hexagonal gallium(III) nitride, (V_{N} + S_{N}) complex, spin-1/2 center with charge +1 and roughly C1 symmetry by DD-PBE0 on HSE06 geometries => spin population summed over all Ga atoms 0.63 electrons, spin population summed over all N atoms 0.36 electrons, spin population summed over all S atoms 0.00 electrons